crystal & symmetry & case & theory & result \\
\hline
ordered ZrTe$_{1.25}$S$_{0.75}$ & Cm, No. 8 & - & r²SCAN+D3(BJ) & D(E) averaged from about 0.4 eV below to about 0.4 eV above E$_{F}$ 0.199 states/eV per atom; excess enthalpy over a mechanical mixture of P63mc ZrTe$_{2}$ and P63mc ZrS$_{2}$ 17.11 meV atom⁻¹ \\
Ir7Al & Fm-3m & Sn substituting for Al, 1 in 4 & PBEsol+SOC & substitution energy 1.89 eV \\